{"formula": "amorphous ZTO (Sn:Zn = 69:31)", "xc": "r²SCAN+rVV10", "remark": "a learned potential made the glass", "phonon heat capacity C_v(500 K) in the harmonic approximation [kJ/(kg K)]": 0.466, "phonon heat capacity C_v(600 K) in the harmonic approximation [kJ/(kg K)]": 0.481}
{"formula": "magnesium-copper-gold glass (70 at.% Mg, 21 at.% Cu and 9 at.% Au)", "xc": "DFT-r2SCAN", "remark": "a learned potential made the glass", "phonon heat capacity C_v(100 K) in the harmonic approximation [kJ/(kg K)]": 0.315, "phonon heat capacity C_v(150 K) in the harmonic approximation [kJ/(kg K)]": 0.403, "phonon heat capacity C_v(200 K) in the harmonic approximation [kJ/(kg K)]": 0.447, "phonon heat capacity C_v(250 K) in the harmonic approximation [kJ/(kg K)]": 0.470, "phonon heat capacity C_v(300 K) in the harmonic approximation [kJ/(kg K)]": 0.484, "phonon heat capacity C_v(400 K) in the harmonic approximation [kJ/(kg K)]": 0.499}
{"formula": "amorphous IGTO (In:Sn:Ga = 41:36:23)", "xc": "r²SCAN+rVV10", "remark": "a learned potential made the glass", "phonon heat capacity C_v(100 K) in the harmonic approximation [kJ/(kg K)]": 0.166, "phonon heat capacity C_v(150 K) in the harmonic approximation [kJ/(kg K)]": 0.245, "phonon heat capacity C_v(200 K) in the harmonic approximation [kJ/(kg K)]": 0.307, "phonon heat capacity C_v(250 K) in the harmonic approximation [kJ/(kg K)]": 0.352, "phonon heat capacity C_v(300 K) in the harmonic approximation [kJ/(kg K)]": 0.386, "phonon heat capacity C_v(400 K) in the harmonic approximation [kJ/(kg K)]": 0.428}
{"formula": "amorphous Hf-Zr-La-Nb-O (cation ratio Hf:Zr:La:Nb = 31:29:21:19)", "xc": "r²SCAN+rVV10", "remark": "a learned potential made the glass", "phonon heat capacity C_v(500 K) in the harmonic approximation [kJ/(kg K)]": 0.418, "phonon heat capacity C_v(600 K) in the harmonic approximation [kJ/(kg K)]": 0.431}
{"formula": "amorphous IGTO (Sn:In:Ga = 62:21:17)", "xc": "r²SCAN+rVV10", "remark": "a learned potential made the glass", "phonon heat capacity C_v(500 K) in the harmonic approximation [kJ/(kg K)]": 0.452, "phonon heat capacity C_v(600 K) in the harmonic approximation [kJ/(kg K)]": 0.468}
{"formula": "amorphous indium-arsenic-tellurium-selenium (6 at.% In, 10 at.% As, 76 at.% Te and 8 at.% Se)", "xc": "r²SCAN+rVV10", "remark": "a learned potential made the glass", "phonon heat capacity C_v(500 K) in the harmonic approximation [kJ/(kg K)]": 0.210, "phonon heat capacity C_v(600 K) in the harmonic approximation [kJ/(kg K)]": 0.211}
{"formula": "amorphous Si-Al-Y-O (cation ratio Si:Al:Y = 68:21:11)", "xc": "r²SCAN+rVV10", "remark": "a learned potential made the glass", "phonon heat capacity C_v(500 K) in the harmonic approximation [kJ/(kg K)]": 0.888, "phonon heat capacity C_v(600 K) in the harmonic approximation [kJ/(kg K)]": 0.943}
{"formula": "amorphous Si₂₅.₆Zr₇.₄Mg₅.₈O₃₉.₈N₂₁.₄", "xc": "r²SCAN+rVV10", "remark": "a learned potential made the glass", "phonon heat capacity C_v(500 K) in the harmonic approximation [kJ/(kg K)]": 0.817, "phonon heat capacity C_v(600 K) in the harmonic approximation [kJ/(kg K)]": 0.866}
{"formula": "amorphous Nb-Ti-Ta-Te-O (cation ratio Nb:Ti:Ta:Te = 19:12:6:63)", "xc": "r²SCAN+rVV10", "remark": "a learned potential made the glass", "phonon heat capacity C_v(100 K) in the harmonic approximation [kJ/(kg K)]": 0.185, "phonon heat capacity C_v(150 K) in the harmonic approximation [kJ/(kg K)]": 0.264, "phonon heat capacity C_v(200 K) in the harmonic approximation [kJ/(kg K)]": 0.324, "phonon heat capacity C_v(250 K) in the harmonic approximation [kJ/(kg K)]": 0.368, "phonon heat capacity C_v(300 K) in the harmonic approximation [kJ/(kg K)]": 0.401, "phonon heat capacity C_v(400 K) in the harmonic approximation [kJ/(kg K)]": 0.444}
{"formula": "nickel-calcium-tungsten-phosphorus glass (67 at.% Ni, 16 at.% Ca, 5 at.% W and 12 at.% P)", "xc": "DFT-r2SCAN", "remark": "a learned potential made the glass", "phonon heat capacity C_v(100 K) in the harmonic approximation [kJ/(kg K)]": 0.241, "phonon heat capacity C_v(150 K) in the harmonic approximation [kJ/(kg K)]": 0.316, "phonon heat capacity C_v(200 K) in the harmonic approximation [kJ/(kg K)]": 0.356, "phonon heat capacity C_v(250 K) in the harmonic approximation [kJ/(kg K)]": 0.378, "phonon heat capacity C_v(300 K) in the harmonic approximation [kJ/(kg K)]": 0.391, "phonon heat capacity C_v(400 K) in the harmonic approximation [kJ/(kg K)]": 0.405}
{"formula": "amorphous Al₂₇.₈Si₁₅O₂₈.₆N₂₈.₆", "xc": "r²SCAN+rVV10", "remark": "a learned potential made the glass", "phonon heat capacity C_v(500 K) in the harmonic approximation [kJ/(kg K)]": 0.990, "phonon heat capacity C_v(600 K) in the harmonic approximation [kJ/(kg K)]": 1.05}
{"formula": "amorphous (Zr₀.₅₈Si₀.₂₃Ti₀.₁₉)O₂", "xc": "r²SCAN+rVV10", "remark": "a learned potential made the glass", "phonon heat capacity C_v(500 K) in the harmonic approximation [kJ/(kg K)]": 0.644, "phonon heat capacity C_v(600 K) in the harmonic approximation [kJ/(kg K)]": 0.671}
{"formula": "amorphous Si₃₀.₈La₈.₇O₃₂.₁N₂₈.₄", "xc": "r²SCAN+rVV10", "remark": "a learned potential made the glass", "phonon heat capacity C_v(500 K) in the harmonic approximation [kJ/(kg K)]": 0.672, "phonon heat capacity C_v(600 K) in the harmonic approximation [kJ/(kg K)]": 0.713}
{"formula": "amorphous Ni71Hf15Al14", "xc": "DFT-r2SCAN", "remark": "a learned potential made the glass; some cells are partly ordered", "phonon heat capacity C_v(500 K) in the harmonic approximation [kJ/(kg K)]": 0.335, "phonon heat capacity C_v(600 K) in the harmonic approximation [kJ/(kg K)]": 0.338}
{"formula": "amorphous germanium-tellurium-sulfur (31 at.% Ge, 33 at.% Te and 36 at.% S)", "xc": "r²SCAN+rVV10", "remark": "a learned potential made the glass", "phonon heat capacity C_v(100 K) in the harmonic approximation [kJ/(kg K)]": 0.208, "phonon heat capacity C_v(150 K) in the harmonic approximation [kJ/(kg K)]": 0.253, "phonon heat capacity C_v(200 K) in the harmonic approximation [kJ/(kg K)]": 0.279, "phonon heat capacity C_v(250 K) in the harmonic approximation [kJ/(kg K)]": 0.294, "phonon heat capacity C_v(300 K) in the harmonic approximation [kJ/(kg K)]": 0.303, "phonon heat capacity C_v(400 K) in the harmonic approximation [kJ/(kg K)]": 0.313}
{"formula": "amorphous Ge₃Se₃S₄", "xc": "r²SCAN+rVV10", "remark": "a learned potential made the glass", "phonon heat capacity C_v(100 K) in the harmonic approximation [kJ/(kg K)]": 0.242, "phonon heat capacity C_v(150 K) in the harmonic approximation [kJ/(kg K)]": 0.308, "phonon heat capacity C_v(200 K) in the harmonic approximation [kJ/(kg K)]": 0.348, "phonon heat capacity C_v(250 K) in the harmonic approximation [kJ/(kg K)]": 0.372, "phonon heat capacity C_v(300 K) in the harmonic approximation [kJ/(kg K)]": 0.387, "phonon heat capacity C_v(400 K) in the harmonic approximation [kJ/(kg K)]": 0.404}